1. ferroelectric orthorhombic ZrO2, Cr_Zr: HSE06 (remark: this method missed its lab check on levels) PL FWHM (300 K, electron capture, initial charge 0) 0.79 eV
2. sinoite (Si2ON2), B_Si: DD-RSH-CAM (remark: a lower state may be missing; this method missed its lab check on levels) PL FWHM (300 K, electron capture, initial charge 0) 0.85 eV
3. β-Ga2O3 (space group C2/m, no. 12), Nb_Ga, 4i lattice site, nearest-neighbour shell of 6 O atoms, mean separation 2.00 Å: HSE06 (remark: a lower state may be missing) emission linewidth at room temperature for hole capture by the +1 charge state 0.70 eV
4. 3C-GaP, As_Ga: DD-RSH-CAM emission linewidth at room temperature for hole capture by the 0 charge state 0.29 eV
5. alpha-GaN, Ni_Ga: HSE06 (remark: this method missed its lab check on levels) emission linewidth at room temperature for hole capture by the -1 charge state 0.48 eV
6. ferroelectric NbLiO3, Ru_Nb: HSE06 emission linewidth at room temperature for hole capture by the -1 charge state 0.68 eV
7. monoclinic ordered Sc0.125Al0.875N (space group Cm, no. 8), Mg_Al, ordered alloy, Wyckoff position 2a, coordinated by 4 N at an average distance of 1.91 Å: DD-RSH-CAM (remark: a lower state may be missing; this method missed its lab check on levels) PL FWHM (300 K, electron capture, initial charge 0) 0.60 eV
8. cubic SrTiO3 (space group Pm-3m), interstitial Cu: DD-RSH-CAM (remark: a lower state may be missing; this method missed its lab check on levels) emission linewidth at room temperature for hole capture by the +1 charge state 0.82 eV
9. rock-salt MgO, Pt_Mg: HSE06 emission linewidth at room temperature for hole capture by the 0 charge state 0.79 eV
10. polar orthorhombic HfO2 (space group Pca2_1, no. 29), Ta_Hf: DD-RSH-CAM (remark: this method missed its lab check on levels) emission linewidth at room temperature for hole capture by the 0 charge state 0.69 eV
11. wurtzite AlN (space group P63mc), Mg on Al's site: DD-RSH-CAM (remark: this method missed its lab check on levels) PL FWHM (300 K, electron capture, initial charge 0) 0.65 eV
12. zinc-blende AlAs, Rh_Al: DD-RSH-CAM PL FWHM (300 K, electron capture, initial charge +1) 0.31 eV
13. zinc-blende ZnSe (space group F-43m), P on Se's site: HSE06 (remark: not checked against measurements) PL FWHM (300 K, electron capture, initial charge 0) 0.32 eV
14. cubic diamond (C), W_C: DD-RSH-CAM PL FWHM (300 K, electron capture, initial charge +1) 0.33 eV
15. β-Si3N4 (space group P63/m), Sr on Si's site: HSE06 (remark: a charge may not be stable) PL FWHM (300 K, electron capture, initial charge -1) 0.74 eV
16. alpha-AlF3, Mg_Al: HSE06 (remark: a lower state may be missing; not checked against measurements) PL FWHM (300 K, electron capture, initial charge 0) 1.11 eV
17. hexagonal CdSe, Cr_i: DD-RSH-CAM (remark: a lower state may be missing; this method missed its lab check on levels) emission linewidth at room temperature for hole capture by the +1 charge state 0.41 eV
18. sapphire (Al2O3), Ca_Al: DD-RSH-CAM (remark: a lower state may be missing; a charge may not be stable; this method missed its lab check on levels) PL FWHM (300 K, electron capture, initial charge 0) 1.00 eV
19. cubic Sc2O3, Na_i: DD-RSH-CAM (remark: a lower state may be missing; the carriers may be the host's own; this method missed its lab check on levels) emission linewidth at room temperature for hole capture by the 0 charge state 0.72 eV
20. 4H-SiC, Ar_i: HSE06 (remark: the carriers may be the host's own; a lower state may be missing; a charge may not be stable; this method missed its lab check on levels) emission linewidth at room temperature for hole capture by the 0 charge state 0.57 eV
21. zinc-blende Ge0.5Si0.5 (space group F-43m, no. 216), As_i: HSE06 (remark: a lower state may be missing; this method missed its lab check on levels) PL FWHM (300 K, electron capture, initial charge +1) 0.27 eV
22. tetragonal ZrSiO4 (space group I4_1/amd, no. 141), Gd_Zr: DD-RSH-CAM (remark: a lower state may be missing; a charge may not be stable; this method missed its lab check on levels) PL FWHM (300 K, electron capture, initial charge 0) 0.84 eV
23. B-Ta2O5 (space group C2/c), Sn on Ta's site: HSE06 (remark: not checked against measurements) PL FWHM (300 K, electron capture, initial charge 0) 0.77 eV
24. tetragonal ordered Ge0.25Si0.75 (space group P-4m2, no. 115), Fe_Si, ordered alloy, 2g site coordinated by 2 Si and 2 Ge, mean distance 2.38 Å: HSE06 (remark: this method missed its lab check on levels) PL FWHM (300 K, electron capture, initial charge 0) 0.18 eV